{"formula": "zinc-blende SiC", "case": "zinc-on-carbon substitution (ZnC), charge state +1, 3 unpaired electrons, free-carrier scattering neglected, defect concentration 1 × 10²⁰ cm⁻³", "xc": "r2SCAN + T-matrix and Boltzmann transport", "remark": "this method missed its lab check on dopants that give free carriers; the defect's scattering is probably a little low; leaves out scattering by the defect's spin or reorientation", "mean phonon-defect scattering rate (2 THz) [ns⁻¹]": 0.60, "mean phonon-defect scattering rate (3 THz) [ns⁻¹]": 7.6, "mean phonon-defect scattering rate (4 THz) [ns⁻¹]": 410, "mean phonon-defect scattering rate (6 THz) [ns⁻¹]": 59, "mean phonon-defect scattering rate (8 THz) [ns⁻¹]": 110, "mean phonon-defect scattering rate (12 THz) [ns⁻¹]": 120}